First-principles data

Crystal  Symmetry  System  Method  Remark  Result
zinc-blende GaP  F-43m  O on P's site next to Zn on Ga's site, charge -1, spin 1/2, about Cs symmetry, nucleus: Zn with 1 O at 2.12 Å and 3 P at 2.38 to 2.40 Å, part of the defect, 3.61 Å from the atom with the most spin  r²SCAN on HSE06 geometries  this charge is never the stable one; rough, as it's sensitive to the k-mesh; the isotropic part lacks core polarization  isotropic part of the zinc-67 hyperfine coupling 2.50 MHz; b(⁶⁷Zn) (hyperfine convention A∥ = a + 2b) 0.78 MHz
NiSi2  Fm-3m  randomly placed F atoms on Si sites, 12.1 per 100 lattice sites, or 18% of the Si sites  PBEsol  the lattice partly rebuilt itself on relaxing; not fully relaxed  density of states at the Fermi level 0.26 states/(eV atom)
missing In atom near the HfO2/InAs(001) interface, In-terminated on the InAs side  -  6.7 Å into the InAs from interface 2, the lower cation-terminated (001) face of InAs against HfO2, at a site bonded to 4 As  HSE06  one site in one model; the defect moves or rebonds away from this site; this method missed its lab check; includes rebonding  configuration coordinate displacement ΔQ for the +3/+1 transition 35.1 amu^½ Å
cuprite (Cu2O)  -  manganese interstitial (Mn_i)  r2SCAN  the guest may have taken a host atom's site  r_min(Mn–O), charge state q = +1 1.90 Å
amorphous In-Ga-Zn oxide (In:Ga:Zn = 4:1:1)  -  O atom (bonded to 2 In and 1 Ga; 2.45 Å from the defect) at interstitial H (charge -1; as H on metal; nearest metals Ga at 1.6 Å, Zn at 1.8 Å, In at 2.5 Å, Zn at 2.7 Å and Ga at 3.1 Å)  r2SCAN  not checked against measurements; a learned potential made the glass; usually not the lowest form at this charge; includes a lasting rearrangement of the glass; without the cell's charged background, about 0.2 eV higher per unit of positive charge; with the core hole its sign may differ  O 1s XPS binding energy shift (initial-state approximation) referenced to the mean of all O sites in the defect-free film -0.12 eV; initial-state contribution to the O 1s binding energy shift, referenced to the same atom with no defect present 0.04 eV
gaseous Ge(iPr)Cl3  -  name: trichloro(isopropyl)germane  G0W0@ωB97X-D3(BJ)//ωB97X-D3(BJ)  -  E_B of occupied level 7 (numbered from the HOMO, degenerate levels grouped) 13.9 eV; E_B of occupied level 8 (numbered from the HOMO, degenerate levels grouped) 14.1 eV; E_B of occupied level 9 (numbered from the HOMO, degenerate levels grouped) 14.4 eV; E_B of occupied level 10 (numbered from the HOMO, degenerate levels grouped) 15.0 eV; E_B of occupied level 11 (numbered from the HOMO, degenerate levels grouped) 15.7 eV; E_B of occupied level 12 (numbered from the HOMO, degenerate levels grouped) 16.2 eV
initially bare W(110), then modified (added Cl: 7.1 per nm²)  -  recoil ejection of WCl from the surface, kick along the outward normal to the group WCl as a whole with ligands that it shared with its neighbours, which has 10 W-W, 1 W-Cl and 2 Cl-W bonds to the surface and whose W lies 1.93 Å below the highest atom, 0.85 nm² cell at 0 K  r²SCAN molecular dynamics  this method missed its lab check on differences between elements' cohesive energies; it probably has to squeeze past another atom; the threshold for a recoil of one of its atoms alone could be quite different  critical recoil energy 12.3 eV; ratio of the threshold recoil energy T_th to the fixed-atom removal energy E_rem 1.19
stepped Ta(110) surface with a single In adatom at a close-packed step  -  -  transition-state theory on r²SCAN+rVV10 with PBEsol's prefactor  this method missed its lab check on barriers; the program warned about an electronic state; the slab's magnetism may be an artefact; only a scale, as the barrier is under 3 kT  k_terrace per path for hopping (T = 250 °C) 7.5e+10 s⁻¹; k_terrace per path for hopping (T = 400 °C) 1.4e+11 s⁻¹
AlN  -  vacancy-hafnium pair (V_Al–Hf_Al), charge 0, spin 1, about Cs symmetry, nucleus: N with 4 Al at 1.89 to 1.90 Å, 2.89 Å from the atom with the most spin, mean of 2 alike  r²SCAN on HSE06 geometries  -  ¹⁴N quadrupole coupling constant e²qQ/h -0.07 MHz; net spin within the atom's Voronoi cell 0.036 electrons
the aqueous cleavage of the Si-Si bond of SiH3-SiH3 (a cluster model of silicon) by F⁻  -  1 further explicit water, etchant at 1 mol/L, associative path  PBE0-D3(BJ)/SMD//B3LYP-D4  this method missed its lab check; the change with temperature is unreliable; rough, as its top isn't a saddle; with so few waters the barrier may be far off  log10 of the per-bond transition state theory rate in s⁻¹ at 80 °C in 1 M etchant 3.4
non-crystalline In–Ga–Zn oxide with [In]:[Ga]:[Zn] = 1:4:1  -  Zn atom (bonded to 4 O; to 5 O without the defect; 2.50 Å from the defect) at an O vacancy (charge 0; the missing O was bonded to 1 In, 1 Ga and 1 Zn; nearest metals Ga at 1.5 Å, In at 1.8 Å, Zn at 2.5 Å, Ga at 3.3 Å and Ga at 3.5 Å)  r2SCAN  such values missed their lab check; a learned potential made the glass; the sign means little, as η is near 1  nuclear quadrupole coupling constant C_Q of ⁶⁷Zn 27.8 MHz; asymmetry parameter η of the electric field gradient tensor 0.90
a-GaZnO (Ga:Zn = 2:1)  -  O atom (bonded to 3 Ga at 1.81 to 2.16 Å), undefected host, quenched structure no. 8  r2SCAN  such values missed their lab check; a learned potential made the glass  ¹⁷O C_Q 4.79 MHz; asymmetry parameter η of the electric field gradient tensor 0.60
bixbyite Dy2O3  -  sodium substituting for dysprosium (Na_Dy), site 8a, first coordination shell 6 × O, average site–O distance 2.28 Å  HSE06  -  highest stable charge state 2 e; lowest thermodynamically stable charge state -2 e
α-Ga2O3  R-3c, #167  nitrogen substituting for oxygen (N_O), defect charge +5, off-center N resembling an interstitial next to a vacancy, scattering by free carriers excluded, 1e20 defects per cm³  PBEsol (partly with r²SCAN force constants) + T-matrix and Boltzmann transport  the same calculation in r2SCAN missed its lab check on dopants that give free carriers; the defect's scattering is probably a little low  mean defect scattering rate of 1.5 THz phonons 24 ns⁻¹; mean defect scattering rate of 2 THz phonons 94 ns⁻¹; mean defect scattering rate of 3 THz phonons 390 ns⁻¹; mean defect scattering rate of 4 THz phonons 240 ns⁻¹; mean defect scattering rate of 6 THz phonons 250 ns⁻¹; mean defect scattering rate of 8 THz phonons 270 ns⁻¹
Al(N(CH3)2) adsorbed on Al/Rh-terminated RhAl(110) precovered with 11.9 Al per nm²  -  1.01 nm² cell  optB88-vdW//rev-vdW-DF2  the same calculation in rev-vdW-DF2 missed its lab check on clean surfaces  energy of formation from Al(s), CH4(g), NH3(g) and H2(g) 0.50 eV; change in E_ads with respect to the pristine surface (positive = less strongly bound) 0.70 eV
2D Sn2SSe (SnS prototype), top Sn+S, bottom Sn+Se  -  with the polar displacement turned along the zigzag axis, on the polar form's lattice  r²SCAN+rVV10  not checked against measurements  total energy with respect to the polar structure 117.92 meV per 4-atom cell
N2H4* → 2 NH2* on Cl-precovered Ru(0001) (5.9 Cl/nm²)  -  1.02 nm² surface supercell  rev-vdW-DF2  this method missed its lab check on clean surfaces' barriers  energy barrier for the surface reaction from the adsorbed initial state 0.49 eV; activation barrier for the back reaction starting from separately adsorbed products 1.58 eV; transition-state destabilization relative to the clean surface, both energies referenced to the gas (positive = less stable) 0.09 eV
gaseous Cu(OH)(iPr-amd)  -  name: (N,N'-diisopropylacetamidinato)(hydroxo)copper  ωB97X-D3(BJ)  -  zero-point vibrational energy (ZPVE) 7.035 eV
non-crystalline In–Ga–Zn oxide with [In]:[Ga]:[Zn] = 2:1:3  -  Zn atom (bonded to 4 O at 1.93 to 1.99 Å), undefected host, quenched structure no. 4  r2SCAN  such values missed their lab check; a learned potential made the glass  nuclear quadrupole coupling constant C_Q of ⁶⁷Zn -9.8 MHz; asymmetry parameter η of the electric field gradient tensor 0.88
BeSe  F-43m, #216  pure shear stress on the (111) plane in the [1-10] direction  RPBE  -  true shear stress at a shear strain of 1.4% 0.62 GPa; true shear stress at a shear strain of 3.5% 1.54 GPa; true shear stress at a shear strain of 7% 3.02 GPa; true shear stress at a shear strain of 10.5% 4.40 GPa; true shear stress at a shear strain of 14% 5.65 GPa; true shear stress at a shear strain of 17.5% 6.73 GPa
all-amorphous HfO2-on-InGaZn4O7 stack  -  O atom (bonded to 1 Ga at 1.88 Å, 2 Zn at 1.97 to 2.02 Å and 1 Hf at 2.30 Å; 2.6 Å from the defect's centre; 0.8 Å into the amorphous InGaZn4O7 from the interface) at an O vacancy with added F (charge +1; 1.8 Å into the amorphous HfO2 from the interface) in a stack  HSE06 ΔSCF  atoms' shifts narrowly missed their lab check; one small model of the interface  E_B(O 1s, with defect) − E_B(O 1s, same atom without defect) 0.33 eV
a-InZnO (In:Zn = 2:1)  -  Zn atom (bonded to 3 O; 3.83 Å from the defect) at an O vacancy (charge 0; the missing O was bonded to 3 In; nearest metals In at 1.6 Å, In at 2.0 Å, In at 2.1 Å, Zn at 3.6 Å and Zn at 3.6 Å)  HSE06 on r²SCAN geometries  such values missed their lab check; a learned potential made the glass  nuclear quadrupole coupling constant C_Q of ⁶⁷Zn 47.6 MHz
monoclinic O2Zr  -  vacancy-lanthanum pair (V_O–La_Zr), charge 0, spin 1/2, on the O site with 3 Zr at a mean 2.09 Å, about C1 symmetry, nucleus: O with 4 Zr at 2.16 to 2.31 Å, 5.65 Å from the atom with the most spin  HSE06  -  ¹⁷O isotropic hyperfine coupling constant -18.1 MHz; anisotropic ¹⁷O hyperfine coupling constant b (A∥ = a + 2b) -1.87 MHz; C_Q(¹⁷O) -0.94 MHz; η_Q 0.31; net spin within the atom's Voronoi cell 0.014 electrons; N_s↑ − N_s↓ in the atom's PAW sphere 0.002 electrons
InGaZnO4  P2/m  Si on Ga's site next to a vacancy of In, with its cations ordered, on the In site with 6 O neighbours at a mean 2.19 Å, net spin 1 μB at charge -1 and 0 μB at charge -2  r2SCAN  -  configuration coordinate displacement ΔQ for the -1/-2 transition 1.04 amu^½ Å; max. atomic displacement, -1/-2 0.06 Å